Relaxed structures from a DFT study of these cases:
- an O vacancy with added S near the interface of amorphous HfO2 on amorphous In2O3
- an O vacancy near the interface of amorphous HfO2 on amorphous In2O3

They can include metastable forms and reference structures, such as a clean host or a free molecule. Learned potentials proposed many of the starting structures, and made any amorphous part.

A periodic cell (Hf40In52O157S, charge +5, net moment 1 μB), relaxed in r2SCAN:
250
Lattice="11 0 0 0 11 0 0 0 26.2338" pbc="T T T"
Hf 5.481 5.531 0.242
Hf 7.698 8.222 0.203
O 5.828 9.52 0.191
In 1.787 5.663 0.427
O 9.484 7.191 0.409
O 10.755 4.653 0.529
O 3.81 6.523 0.523
In 9.793 0.289 0.574
O 1.04 0.815 0.579
O 7.676 0.942 0.659
O 2.572 3.692 0.946
O 2.676 9.587 1.176
In 5.699 0.374 1.346
In 4.355 8.361 1.407
O 3.703 1.268 1.538
In 0.691 2.896 1.504
O 6.45 7.327 1.645
O 8.604 9.524 1.576
O 9.871 1.966 1.883
In 7.874 2.837 1.909
In 10.651 8.554 1.878
O 5.449 4.652 2.006
O 1.039 6.973 2.092
In 10.017 5.687 2.356
In 2.096 0.136 2.489
O 6.02 2.064 2.568
In 4.113 3.062 2.638
O 8.203 4.731 2.933
O 0.705 4.615 3.036
O 5.605 10.09 3.112
O 0.156 10.185 3.151
In 6.222 6.05 3.347
O 4.153 7.368 3.324
In 7.512 9.085 3.295
O 1.244 1.865 3.374
O 9.499 7.526 3.445
In 2.219 6.294 3.707
O 8.184 1.911 3.884
In 10.176 1.284 3.976
O 3.286 4.406 4.102
In 6.313 0.876 4.471
O 4.272 1.861 4.532
O 2.647 10.396 4.506
O 6.835 7.614 4.595
In 1.343 3.531 4.712
In 4.238 8.892 4.806
O 7.917 10.407 4.855
In 8.131 3.711 4.971
O 6.204 4.946 5.134
In 0.763 9.471 5.096
O 10.262 3.152 5.206
O 2.144 7.837 5.185
In 8.794 7.409 5.493
In 4.727 3.573 5.66
O 10.671 0.307 5.783
O 1.205 5.365 5.9
O 8.758 5.441 5.921
O 6.688 2.401 6.04
In 3.209 0.736 6.067
O 5.078 10.534 6.089
O 10.239 8.676 6.393
O 1.85 2.471 6.47
O 4.523 7.801 6.684
In 8.928 10.342 6.657
In 10.461 4.708 6.797
In 5.996 6.252 6.826
In 2.597 6.628 6.967
O 4.1 5.047 7.064
O 7.461 7.93 7.23
O 4.266 2.164 7.332
In 0.288 1.48 7.53
O 1.874 10.839 7.634
In 6.12 1.392 7.769
In 5.661 9.323 7.814
O 9.981 3.05 7.982
O 7.414 10.758 8.055
In 2.873 3.45 8.15
O 1.508 7.71 8.365
O 6.945 5.371 8.538
O 9.626 5.807 8.514
O 10.067 10.947 8.518
In 0.476 9.414 8.638
O 1.849 5.17 8.72
In 8.006 7.158 9.12
O 4.772 10.992 9.055
O 1.516 2.08 9.358
O 5.78 7.93 9.387
In 0.296 6.48 9.548
In 2.768 0.353 9.602
O 6.794 2.262 9.572
In 9.156 4.003 9.6
O 9.943 8.19 9.849
In 8.552 0.313 9.943
O 4.14 3.795 9.91
In 6.098 4.25 9.989
O 1.552 9.881 10.452
In 2.68 5.104 10.61
O 9.425 2.088 10.732
O 10.841 4.737 10.738
In 5.519 1.1 10.862
O 6.857 10.485 10.927
In 0.442 2.614 11.152
In 5.957 8.631 11.249
O 7.866 4.471 11.256
O 7.671 7.37 11.371
O 3.582 1.068 11.468
O 1.489 6.728 11.489
In 9.491 8.367 11.887
O 9.16 10.45 11.935
O 2.036 3.746 11.96
O 5.652 5.281 12.043
In 1.98 8.69 12.061
S 4.296 5.777 12.435
In 8.359 2.816 12.51
O 6.616 1.671 12.556
O 4.362 7.245 12.71
In 0.244 5.402 12.83
O 0.897 1.383 12.904
In 7.671 5.878 12.991
In 2.916 2.236 13.063
O 10.273 3.608 13.065
O 0.181 8.894 13.184
O 6.002 9.204 13.218
In 7.355 10.79 13.204
O 9.555 6.755 13.295
O 3.25 9.331 13.511
In 10.451 10.876 13.52
O 3.984 5.077 13.76
O 9.166 1.531 14.046
O 7.312 3.859 14.285
O 1.617 3.814 14.445
O 6.306 6.368 14.617
O 8.981 9.468 14.599
O 3.739 1.209 14.662
Hf 0.137 2.572 14.707
O 0.779 6.369 14.675
Hf 4.826 8.367 14.687
In 2.349 10.577 14.888
Hf 10.535 8.021 15.132
O 6.964 0.463 15.194
Hf 5.518 4.394 15.181
O 0.514 0.488 15.276
Hf 2.364 5.421 15.535
O 1.32 8.824 15.603
Hf 8.057 2.253 15.718
O 9.727 3.616 15.735
O 6.476 8.659 15.822
O 3.513 7.138 15.873
O 3.713 3.888 15.99
O 4.037 9.813 16.027
Hf 5.048 0.709 16.243
O 9.151 6.532 16.168
O 6.037 2.672 16.328
Hf 8.17 10.078 16.495
O 9.213 0.86 16.623
Hf 7.208 6.946 16.596
O 0.954 2.425 16.695
O 5.862 5.353 16.871
O 10.107 9.275 16.887
Hf 9.445 4.775 17.337
Hf 2.395 8.49 17.273
O 1.813 5.072 17.357
Hf 0.173 0.744 17.487
O 6.352 10.803 17.52
O 3.74 1.202 17.648
O 8.161 3.228 17.609
Hf 2.651 3.074 17.715
O 7.905 8.394 17.81
O 1.656 10.363 17.772
O 0.802 7.477 18.035
Hf 6.412 3.972 18.232
O 7.764 5.649 18.337
O 4.507 3.478 18.578
O 10.697 4.511 18.779
O 8.594 10.385 18.799
Hf 10.064 8.632 18.874
O 1.562 1.615 18.994
O 10.129 1.614 19.048
O 3.272 9.006 19.071
Hf 6.655 9.689 19.138
O 5.902 7.834 19.322
Hf 3.004 0.104 19.383
Hf 1.293 5.856 19.376
O 2.19 3.885 19.616
O 3.232 6.275 19.553
O 9.087 7.289 19.947
O 5.009 10.654 19.943
Hf 0.283 2.949 20.141
O 6.186 4.519 20.193
O 10.633 9.976 20.22
Hf 7.194 6.473 20.308
Hf 8.975 0.642 20.412
O 7.23 1.851 20.541
Hf 4.135 3.665 20.549
Hf 4.08 7.71 20.491
O 0.529 7.481 20.55
O 3.747 1.699 20.748
O 7.265 10.265 21.03
O 0.359 4.937 21.165
O 2.033 10.719 21.189
O 9.614 2.521 21.348
O 8.513 5.149 21.282
Hf 5.677 0.787 21.543
O 5.508 6.745 21.536
Hf 0.911 9.113 21.741
Hf 7.514 3.52 21.839
Hf 9.963 6.548 21.837
O 1.137 2.475 21.962
O 3.245 4.751 21.979
O 7.843 7.59 22.034
O 2.816 8.069 22.021
O 5.42 2.859 22.176
O 9.365 0.138 22.339
O 10.055 8.541 22.623
O 4.286 10.953 22.711
Hf 2.504 1.063 22.806
Hf 8.092 9.58 22.871
Hf 1.372 4.445 23.002
O 6.502 4.829 23.179
O 0.709 6.485 23.154
Hf 10.273 1.778 23.275
O 6.82 0.375 23.445
Hf 6.499 6.852 23.428
O 8.298 2.897 23.55
Hf 4.494 4.388 23.596
O 6.183 8.883 23.603
O 0.828 0.574 23.764
O 3.008 2.835 23.779
O 1.187 9.029 23.823
O 9.281 6.28 23.909
O 4.594 6.419 24.032
Hf 2.648 7.329 24.001
O 10.867 3.625 24.054
O 2.497 5.241 24.518
Hf 5.017 10.316 24.518
Hf 10.488 7.88 24.681
O 3.117 0.425 24.843
O 8.597 8.981 24.77
O 3.536 8.924 24.928
O 9.336 1.107 24.956
Hf 7.398 1.776 25.036
In 9.325 4.615 25.163
O 6.904 6.59 25.443
O 5.449 1.153 25.516
O 4.918 3.889 25.504
O 1.27 7.374 25.595
Hf 1.781 10.093 25.577
In 3.48 2.246 25.846
O 7.764 3.61 26.117
O 10.846 9.523 26.176

A periodic cell (Hf40In52O157S, charge +6), relaxed in HSE06:
250
Lattice="11 0 0 0 11 0 0 0 26.2338" pbc="T T T"
Hf 5.45 5.583 0.247
Hf 7.694 8.214 0.219
O 5.794 9.533 0.223
In 1.771 5.653 0.39
O 9.477 7.2 0.414
O 3.767 6.543 0.53
In 9.803 0.304 0.582
O 1.033 0.845 0.596
O 10.761 4.645 0.556
O 7.691 0.93 0.676
O 2.563 3.702 0.946
O 2.656 9.638 1.17
In 5.696 0.407 1.348
In 4.303 8.386 1.358
In 0.705 2.902 1.532
O 3.703 1.306 1.558
O 6.418 7.289 1.606
O 8.595 9.49 1.62
O 9.892 1.959 1.91
In 7.906 2.823 1.905
In 10.66 8.543 1.876
O 5.429 4.693 2.013
O 1.067 6.964 2.051
In 10.069 5.679 2.368
In 2.084 0.161 2.489
O 6.037 2.106 2.558
In 4.127 3.097 2.634
O 8.235 4.728 2.939
O 0.731 4.627 3.071
O 5.634 10.192 3.14
O 0.174 10.168 3.152
In 6.387 6.013 3.298
O 4.121 7.494 3.29
In 7.482 9.17 3.315
O 1.245 1.88 3.407
O 9.622 7.464 3.463
In 2.291 6.326 3.618
O 8.204 1.936 3.888
In 10.194 1.315 4.004
O 3.281 4.437 4.105
In 6.32 0.924 4.445
O 4.284 1.9 4.529
O 6.93 7.605 4.522
O 2.626 10.403 4.534
In 1.35 3.562 4.747
In 4.195 8.919 4.812
O 7.907 10.449 4.877
In 8.146 3.719 4.976
O 6.215 4.979 5.124
In 0.758 9.447 5.07
O 10.263 3.159 5.229
O 2.116 7.784 5.17
In 8.836 7.377 5.453
In 4.738 3.606 5.644
O 10.681 0.309 5.792
O 6.69 2.427 6.019
O 1.193 5.279 6.048
O 8.767 5.431 5.959
In 3.227 0.76 6.051
O 5.066 10.532 6.076
O 10.228 8.678 6.338
O 1.862 2.446 6.488
In 8.956 10.34 6.635
O 4.533 7.811 6.657
In 5.986 6.267 6.81
In 10.428 4.656 6.851
In 2.59 6.605 6.946
O 4.097 5.058 7.045
O 7.486 7.903 7.21
O 4.289 2.187 7.307
In 0.33 1.435 7.554
O 1.885 10.793 7.634
In 6.138 1.391 7.719
In 5.709 9.326 7.773
O 10.02 2.993 8.033
O 7.455 10.78 8.012
In 2.897 3.448 8.155
O 1.436 7.639 8.308
O 6.883 5.407 8.521
O 10.104 10.884 8.529
O 9.629 5.729 8.612
In 0.501 9.363 8.665
O 1.932 5.154 8.818
O 4.813 10.989 8.965
In 8.016 7.116 9.099
O 1.56 2.009 9.381
O 5.821 7.968 9.356
In 2.809 0.269 9.547
O 6.81 2.258 9.517
In 0.338 6.418 9.588
In 9.246 3.931 9.679
In 8.604 0.26 9.935
O 4.172 3.74 9.914
In 6.113 4.228 9.945
O 9.982 8.13 9.874
O 1.644 9.767 10.428
In 2.667 4.967 10.706
In 5.598 1.036 10.766
O 9.456 2.019 10.751
O 10.965 4.647 10.773
O 6.915 10.433 10.844
In 0.48 2.543 11.187
O 7.865 4.416 11.226
In 5.999 8.606 11.224
O 7.687 7.335 11.34
O 3.693 0.819 11.396
O 1.478 6.661 11.557
In 9.492 8.33 11.894
O 2.176 3.505 11.979
O 5.645 5.302 12.003
O 9.155 10.406 11.957
In 1.953 8.634 12.101
S 4.299 5.792 12.407
O 6.636 1.597 12.492
In 8.342 2.771 12.508
O 4.358 7.264 12.629
O 0.916 1.31 12.913
In 3.007 1.945 12.936
In 0.22 5.379 12.935
O 10.248 3.566 13.017
In 7.653 5.838 12.969
O 0.155 8.885 13.195
O 5.967 9.219 13.163
In 7.353 10.753 13.218
O 9.525 6.704 13.265
O 3.198 9.327 13.534
In 10.428 10.856 13.555
O 3.99 5.143 13.738
O 9.174 1.526 14.052
O 7.276 3.836 14.229
O 1.442 4.018 14.393
O 6.318 6.351 14.586
O 8.962 9.479 14.606
O 3.726 1.17 14.656
Hf 0.135 2.591 14.682
O 0.752 6.463 14.717
Hf 4.794 8.389 14.671
In 2.324 10.562 14.949
O 6.956 0.47 15.183
Hf 5.497 4.396 15.158
Hf 10.515 8.045 15.175
O 0.503 0.499 15.284
Hf 2.341 5.469 15.54
Hf 8.053 2.251 15.717
O 9.704 3.611 15.719
O 1.297 8.857 15.653
O 6.459 8.663 15.772
O 3.665 3.908 15.933
O 3.502 7.179 15.868
O 4.036 9.825 16.032
O 9.13 6.535 16.168
Hf 5.044 0.714 16.258
O 6.02 2.685 16.305
Hf 8.148 10.085 16.51
O 9.2 0.863 16.633
O 0.973 2.458 16.648
Hf 7.187 6.956 16.572
O 5.844 5.361 16.84
O 10.062 9.25 16.906
Hf 9.425 4.781 17.327
Hf 2.381 8.508 17.312
O 1.819 5.101 17.363
Hf 0.177 0.792 17.483
O 6.349 10.818 17.517
O 3.724 1.222 17.635
O 8.135 3.245 17.591
Hf 2.643 3.11 17.707
O 7.829 8.409 17.799
O 1.628 10.384 17.8
O 0.789 7.498 18.051
Hf 6.393 3.997 18.217
O 7.739 5.662 18.321
O 4.492 3.501 18.571
O 10.687 4.524 18.76
O 8.581 10.378 18.814
Hf 10.056 8.647 18.907
O 1.557 1.661 18.966
O 10.129 1.621 19.052
O 3.272 9.048 19.086
Hf 6.639 9.707 19.152
Hf 2.994 0.14 19.396
Hf 1.274 5.874 19.379
O 5.881 7.867 19.37
O 3.2 6.33 19.54
O 2.183 3.914 19.617
O 5.007 10.702 19.939
O 9.051 7.312 19.952
Hf 0.273 2.971 20.143
O 6.174 4.53 20.18
O 10.611 9.996 20.248
Hf 7.174 6.485 20.317
Hf 8.975 0.647 20.426
Hf 4.126 3.682 20.549
O 0.487 7.509 20.548
Hf 4.061 7.732 20.507
O 7.231 1.862 20.57
O 3.729 1.72 20.758
O 7.254 10.281 21.043
O 0.339 4.95 21.155
O 2.015 10.742 21.194
O 8.494 5.165 21.287
O 9.621 2.517 21.351
O 5.481 6.746 21.544
Hf 5.674 0.806 21.551
Hf 9.944 6.565 21.848
Hf 0.89 9.133 21.756
Hf 7.493 3.539 21.852
O 1.133 2.498 21.965
O 3.239 4.762 21.979
O 2.791 8.099 22.027
O 7.824 7.592 22.055
O 5.407 2.879 22.169
O 9.351 0.147 22.356
O 10.035 8.547 22.637
O 4.28 10.978 22.722
Hf 2.506 1.092 22.806
Hf 8.074 9.591 22.887
Hf 1.361 4.464 22.991
O 0.72 6.505 23.122
O 6.482 4.843 23.183
Hf 10.268 1.789 23.278
Hf 6.459 6.87 23.43
O 6.806 0.378 23.465
O 8.286 2.884 23.545
Hf 4.476 4.402 23.606
O 6.167 8.899 23.617
O 0.837 0.593 23.772
O 3.008 2.854 23.787
O 1.159 9.046 23.839
O 9.316 6.275 23.929
Hf 2.617 7.35 24.004
O 10.86 3.639 24.051
O 4.568 6.433 24.056
O 2.479 5.253 24.509
Hf 5.007 10.338 24.528
Hf 10.469 7.897 24.691
O 8.581 8.989 24.787
O 3.123 0.463 24.855
O 3.504 8.956 24.935
O 9.348 1.115 24.968
Hf 7.416 1.774 25.046
In 9.347 4.621 25.178
O 6.892 6.6 25.432
O 5.46 1.167 25.538
O 4.915 3.917 25.516
O 1.237 7.358 25.58
Hf 1.764 10.146 25.565
In 3.495 2.273 25.854
O 7.819 3.588 26.128
O 10.841 9.542 26.205

A periodic cell (Hf40In52O157S, charge +5, net moment 1 μB), relaxed in HSE06:
250
Lattice="11 0 0 0 11 0 0 0 26.2338" pbc="T T T"
Hf 7.697 8.155 0.245
Hf 5.498 5.531 0.283
O 5.781 9.523 0.258
In 1.786 5.622 0.417
O 3.796 6.485 0.495
O 9.476 7.16 0.452
In 9.789 0.263 0.627
O 1.008 0.832 0.603
O 10.749 4.614 0.556
O 7.671 0.909 0.715
O 2.55 3.671 0.964
O 2.639 9.639 1.175
In 4.247 8.345 1.29
In 5.657 0.397 1.377
In 0.677 2.884 1.537
O 3.679 1.299 1.584
O 6.365 7.231 1.555
O 8.595 9.462 1.634
O 9.864 1.932 1.946
In 7.87 2.814 1.93
In 10.712 8.492 1.88
O 1.193 6.99 2.019
O 5.399 4.683 2.071
In 10.005 5.626 2.366
In 2.053 0.164 2.498
O 5.997 2.089 2.587
In 4.092 3.097 2.676
O 8.21 4.692 2.914
O 0.725 4.647 3.054
O 0.176 10.155 3.132
O 5.576 10.231 3.214
O 4.155 7.484 3.302
In 7.471 9.312 3.33
O 1.231 1.899 3.417
In 6.037 6.181 3.376
O 9.775 7.408 3.478
In 2.213 6.339 3.684
O 8.151 1.976 3.939
In 10.154 1.384 4.047
O 3.27 4.492 4.135
O 6.974 7.69 4.426
In 6.263 0.996 4.525
O 4.239 1.99 4.601
O 2.608 10.477 4.573
In 1.342 3.59 4.748
In 4.179 9.005 4.795
In 8.069 3.805 4.938
O 7.866 10.531 4.932
In 0.734 9.493 5.068
O 10.251 3.221 5.194
O 6.145 5.105 5.178
O 2.135 7.861 5.161
In 8.835 7.397 5.389
In 4.691 3.703 5.727
O 10.66 0.358 5.805
O 8.743 5.461 5.913
O 1.184 5.377 5.996
In 3.172 0.854 6.122
O 6.623 2.529 6.075
O 5.034 10.668 6.12
O 10.204 8.723 6.29
O 1.822 2.558 6.536
O 4.544 7.909 6.623
In 8.934 10.361 6.677
In 10.414 4.702 6.796
In 5.985 6.339 6.944
In 2.572 6.694 6.962
O 4.095 5.173 7.132
O 7.534 7.931 7.105
O 4.225 2.3 7.417
In 0.272 1.522 7.571
O 1.868 10.941 7.699
In 6.087 1.507 7.807
In 5.675 9.44 7.76
O 9.937 3.065 7.998
O 7.404 10.867 8.046
In 2.845 3.565 8.296
O 1.435 7.752 8.307
O 9.605 5.81 8.474
O 10.054 10.949 8.534
O 6.989 5.348 8.619
In 0.523 9.479 8.703
O 1.92 5.299 8.862
In 8.075 7.223 9.025
O 4.752 0.053 9.065
O 5.969 7.962 9.16
O 1.497 2.163 9.393
In 0.261 6.446 9.504
O 6.692 2.345 9.622
In 9.005 4.015 9.575
In 2.769 0.468 9.651
O 9.972 8.228 9.771
In 8.538 0.281 9.985
O 4.098 4.045 10.03
In 6.04 4.338 10.1
O 1.607 9.955 10.467
O 9.373 2.106 10.714
O 10.627 4.747 10.711
In 2.851 5.529 10.72
In 5.561 1.018 10.897
O 6.81 10.33 10.885
In 0.41 2.783 11.13
In 5.864 8.44 11.114
O 3.862 7.431 11.259
O 7.758 7.392 11.252
O 3.625 1.279 11.447
O 7.73 4.442 11.376
O 1.206 6.798 11.45
In 9.605 8.344 11.816
O 2.003 4.028 11.92
In 2.101 8.628 11.945
O 9.164 10.401 11.894
O 5.552 5.785 12.078
O 6.753 1.451 12.522
In 8.361 2.761 12.547
O 0.892 1.471 12.815
In 0.247 5.402 12.797
In 7.676 5.991 12.892
S 4.363 6.283 12.889
In 2.868 2.405 13.039
O 10.263 3.632 13.084
O 0.251 8.933 13.14
O 5.992 8.909 13.142
In 7.342 10.544 13.19
O 9.572 6.792 13.272
In 10.482 10.886 13.443
O 3.293 9.202 13.502
O 4.072 5.028 13.821
O 9.242 1.504 14.059
O 7.264 3.593 14.317
O 1.69 3.732 14.431
O 8.974 9.444 14.54
O 3.743 1.19 14.583
O 6.491 6.182 14.634
Hf 0.139 2.545 14.691
O 0.816 6.32 14.657
Hf 4.796 8.358 14.742
In 2.381 10.545 14.788
Hf 10.562 7.995 15.073
O 6.966 0.369 15.158
O 0.569 0.47 15.2
Hf 5.567 4.289 15.185
Hf 2.409 5.362 15.526
O 1.333 8.818 15.586
Hf 8.062 2.16 15.72
O 9.725 3.544 15.747
O 6.498 8.563 15.795
O 3.525 7.108 15.883
O 3.735 3.824 16.025
O 4.024 9.805 16.011
Hf 5.035 0.693 16.223
O 9.182 6.451 16.182
O 6.04 2.579 16.392
Hf 8.168 9.999 16.468
O 9.242 0.761 16.617
Hf 7.245 6.856 16.593
O 0.962 2.397 16.684
O 10.07 9.139 16.837
O 5.884 5.279 16.874
Hf 9.454 4.703 17.34
O 1.835 5.034 17.349
Hf 2.354 8.478 17.282
Hf 0.183 0.739 17.475
O 6.344 10.738 17.486
O 3.717 1.142 17.633
O 8.162 3.165 17.608
Hf 2.665 3.044 17.719
O 7.884 8.339 17.816
O 1.591 10.313 17.825
O 0.803 7.44 18.049
Hf 6.419 3.908 18.242
O 7.774 5.586 18.348
O 4.518 3.401 18.61
O 10.716 4.456 18.78
O 8.596 10.329 18.802
Hf 10.035 8.585 18.865
O 1.574 1.595 18.992
O 10.147 1.554 19.061
O 3.287 8.989 19.058
Hf 6.652 9.661 19.129
Hf 2.999 0.077 19.395
Hf 1.294 5.815 19.375
O 5.904 7.817 19.361
O 2.201 3.856 19.628
O 3.221 6.26 19.559
O 5.016 10.64 19.949
O 9.076 7.25 19.962
Hf 0.292 2.906 20.152
O 6.19 4.473 20.202
O 10.598 9.914 20.245
Hf 7.191 6.432 20.317
Hf 8.994 0.578 20.433
Hf 4.074 7.687 20.493
O 7.241 1.806 20.581
Hf 4.139 3.62 20.569
O 0.514 7.434 20.554
O 3.737 1.654 20.783
O 7.269 10.228 21.042
O 0.351 4.886 21.169
O 2.013 10.684 21.203
O 8.504 5.111 21.308
O 9.636 2.449 21.363
O 5.495 6.702 21.534
Hf 5.683 0.746 21.557
Hf 0.894 9.066 21.744
Hf 9.965 6.505 21.847
Hf 7.496 3.486 21.862
O 1.142 2.437 21.983
O 3.245 4.703 21.995
O 2.811 8.056 22.024
O 7.831 7.544 22.063
O 5.418 2.818 22.186
O 9.364 0.086 22.374
O 10.045 8.489 22.644
O 4.288 10.924 22.737
Hf 2.515 1.039 22.813
Hf 8.078 9.535 22.895
Hf 1.372 4.41 23.001
O 0.745 6.459 23.116
O 6.481 4.795 23.193
Hf 10.272 1.734 23.298
Hf 6.452 6.827 23.426
O 6.812 0.328 23.484
O 8.294 2.834 23.561
Hf 4.478 4.361 23.627
O 6.167 8.856 23.634
O 0.849 0.55 23.808
O 3.011 2.806 23.801
O 1.166 9.005 23.837
O 9.348 6.223 23.94
O 4.561 6.399 24.026
Hf 2.619 7.304 24.004
O 10.866 3.583 24.062
O 2.487 5.206 24.518
Hf 5.012 10.301 24.548
Hf 10.472 7.854 24.693
O 8.577 8.929 24.799
O 3.134 0.426 24.871
O 9.345 1.068 24.999
O 3.5 8.913 24.967
Hf 7.415 1.731 25.068
In 9.344 4.565 25.176
O 6.914 6.55 25.42
O 4.916 3.879 25.538
O 5.457 1.135 25.552
O 1.231 7.305 25.576
Hf 1.746 10.128 25.555
In 3.486 2.247 25.871
O 7.795 3.559 26.131
O 10.838 9.505 26.212

A periodic cell (Hf40In52O157S, charge +4), relaxed in HSE06:
250
Lattice="11 0 0 0 11 0 0 0 26.2338" pbc="T T T"
Hf 5.515 5.525 0.299
Hf 7.704 8.142 0.256
O 5.779 9.518 0.268
In 1.802 5.624 0.441
O 3.813 6.483 0.485
O 9.482 7.151 0.463
In 9.793 0.251 0.639
O 1.008 0.836 0.598
O 10.752 4.611 0.556
O 7.672 0.902 0.725
O 2.554 3.671 0.969
O 2.646 9.652 1.168
In 4.238 8.339 1.298
In 5.65 0.399 1.383
In 0.677 2.884 1.532
O 3.679 1.308 1.59
O 6.367 7.217 1.552
O 8.604 9.457 1.637
In 7.868 2.811 1.936
In 10.742 8.481 1.886
O 9.864 1.928 1.95
O 1.259 7.016 2.023
O 5.404 4.693 2.094
In 9.996 5.612 2.367
In 2.053 0.172 2.497
O 5.995 2.091 2.589
In 4.094 3.11 2.688
O 8.211 4.685 2.907
O 0.734 4.658 3.042
O 0.186 10.158 3.125
O 5.566 10.251 3.223
O 4.16 7.509 3.314
In 7.47 9.357 3.329
O 1.236 1.913 3.409
In 6.007 6.211 3.402
O 9.837 7.39 3.478
In 2.184 6.359 3.738
O 8.147 2.001 3.951
In 10.152 1.413 4.055
O 3.281 4.522 4.141
O 7.017 7.709 4.387
In 6.252 1.025 4.546
O 4.242 2.038 4.616
O 2.609 10.525 4.573
In 1.359 3.6 4.741
In 4.168 9.043 4.802
In 8.068 3.828 4.948
O 7.857 10.566 4.934
In 0.742 9.537 5.081
O 10.272 3.242 5.185
O 6.16 5.156 5.213
O 2.151 7.914 5.176
In 8.859 7.408 5.373
In 4.695 3.757 5.749
O 10.651 0.386 5.804
O 8.789 5.471 5.88
O 1.22 5.43 5.951
In 3.167 0.901 6.138
O 6.622 2.563 6.087
O 5.023 10.715 6.121
O 10.207 8.758 6.272
O 1.819 2.604 6.546
O 4.552 7.96 6.622
In 8.916 10.372 6.682
In 10.455 4.737 6.782
In 6.001 6.393 7.02
In 2.592 6.739 6.992
O 7.592 7.926 7.068
O 4.13 5.232 7.162
O 4.22 2.356 7.428
In 0.257 1.563 7.57
O 1.854 10.982 7.689
In 6.078 1.558 7.829
In 5.634 9.49 7.787
O 9.935 3.114 7.986
O 7.373 10.892 8.041
O 1.417 7.807 8.284
In 2.855 3.608 8.357
O 9.652 5.865 8.425
O 10.02 10.987 8.519
O 7.071 5.304 8.685
In 0.498 9.522 8.701
O 1.956 5.369 8.869
In 8.123 7.261 9.011
O 4.716 0.081 9.054
O 6.025 7.924 9.07
O 1.484 2.204 9.386
In 8.959 4.077 9.541
In 0.281 6.474 9.503
In 2.738 0.503 9.659
O 6.657 2.362 9.657
O 9.977 8.267 9.752
In 8.51 0.299 9.996
O 4.088 4.106 10.058
In 6.03 4.376 10.185
O 1.504 10.062 10.483
O 9.349 2.134 10.696
O 10.578 4.785 10.694
In 2.901 5.665 10.759
In 5.549 1.002 10.911
O 6.766 10.294 10.856
O 3.796 7.706 10.972
In 0.378 2.82 11.122
In 5.78 8.393 11.059
O 7.767 7.431 11.21
O 3.617 1.31 11.446
O 7.73 4.457 11.43
O 1.164 6.856 11.447
In 9.63 8.348 11.799
O 1.955 4.067 11.891
In 2.149 8.68 11.867
O 9.147 10.4 11.881
O 5.559 5.858 12.039
O 6.783 1.408 12.509
In 8.358 2.768 12.558
O 0.884 1.483 12.806
In 0.24 5.416 12.771
S 4.254 6.144 12.862
In 7.623 6.076 12.867
In 2.859 2.457 13.024
O 10.265 3.638 13.089
O 6.017 8.832 13.126
O 0.26 8.95 13.136
In 7.329 10.488 13.17
O 9.557 6.81 13.27
In 10.486 10.893 13.414
O 3.302 9.194 13.494
O 4.122 4.882 13.838
O 9.248 1.495 14.062
O 7.251 3.522 14.349
O 1.698 3.708 14.434
O 8.959 9.426 14.53
O 3.747 1.187 14.575
Hf 0.135 2.533 14.682
O 6.483 6.141 14.655
O 0.808 6.294 14.661
Hf 4.788 8.287 14.684
In 2.385 10.535 14.762
Hf 10.566 7.982 15.044
O 6.957 0.335 15.151
O 0.571 0.457 15.194
Hf 5.576 4.245 15.204
Hf 2.408 5.327 15.531
O 1.331 8.805 15.578
Hf 8.057 2.119 15.729
O 9.723 3.512 15.759
O 6.478 8.523 15.789
O 3.513 7.066 15.88
O 4.012 9.759 15.997
O 3.729 3.795 16.068
Hf 5.025 0.648 16.207
O 9.165 6.416 16.188
O 6.036 2.528 16.428
Hf 8.157 9.958 16.446
O 9.24 0.715 16.621
Hf 7.228 6.824 16.592
O 0.965 2.378 16.69
O 10.061 9.098 16.825
O 5.881 5.244 16.9
Hf 9.45 4.679 17.341
Hf 2.368 8.466 17.253
O 1.821 5.009 17.353
Hf 0.183 0.719 17.463
O 6.343 10.703 17.483
O 3.711 1.103 17.632
O 8.166 3.135 17.618
Hf 2.67 3.016 17.72
O 7.877 8.315 17.815
O 1.583 10.29 17.829
O 0.817 7.426 18.051
Hf 6.421 3.867 18.253
O 7.773 5.554 18.364
O 4.521 3.354 18.632
O 10.712 4.437 18.79
O 8.599 10.299 18.812
Hf 10.037 8.562 18.853
O 1.573 1.568 19.003
O 10.148 1.53 19.061
O 3.287 8.964 19.055
Hf 6.656 9.639 19.123
Hf 2.996 0.052 19.388
Hf 1.297 5.796 19.366
O 5.904 7.795 19.364
O 2.2 3.834 19.633
O 3.227 6.226 19.571
O 5.016 10.621 19.949
O 9.083 7.227 19.961
Hf 0.294 2.886 20.149
O 6.188 4.45 20.215
O 10.602 9.887 20.245
Hf 7.194 6.409 20.311
Hf 8.999 0.553 20.433
Hf 4.075 7.665 20.489
O 7.244 1.787 20.585
Hf 4.136 3.599 20.578
O 0.52 7.409 20.558
O 3.733 1.631 20.799
O 7.268 10.211 21.048
O 0.351 4.867 21.177
O 2.016 10.664 21.21
O 8.503 5.094 21.318
O 9.64 2.427 21.366
O 5.5 6.683 21.534
Hf 5.684 0.725 21.555
Hf 0.896 9.045 21.74
Hf 9.97 6.486 21.845
Hf 7.493 3.467 21.866
O 1.143 2.419 21.989
O 3.245 4.688 22.004
O 2.816 8.038 22.026
O 7.834 7.531 22.064
O 5.42 2.798 22.196
O 9.37 0.067 22.378
O 10.048 8.471 22.646
O 4.295 10.905 22.743
Hf 2.523 1.024 22.81
Hf 8.081 9.517 22.897
Hf 1.375 4.396 23.005
O 0.749 6.444 23.12
O 6.482 4.778 23.204
Hf 10.277 1.716 23.299
Hf 6.455 6.812 23.424
O 6.819 0.309 23.494
O 8.299 2.817 23.564
Hf 4.478 4.351 23.637
O 6.171 8.84 23.643
O 0.857 0.535 23.815
O 3.013 2.793 23.807
O 1.167 8.99 23.838
O 9.353 6.208 23.943
O 4.562 6.392 24.018
Hf 2.622 7.289 24.006
O 10.87 3.564 24.067
O 2.492 5.194 24.523
Hf 5.018 10.289 24.555
Hf 10.476 7.839 24.695
O 8.583 8.914 24.804
O 3.143 0.42 24.874
O 9.351 1.051 25.006
O 3.499 8.905 24.965
Hf 7.421 1.714 25.072
In 9.348 4.551 25.176
O 6.922 6.539 25.42
Hf 1.748 10.125 25.546
O 5.462 1.129 25.556
O 4.918 3.875 25.551
O 1.231 7.288 25.58
In 3.488 2.243 25.876
O 7.797 3.548 26.133
O 10.847 9.495 26.216
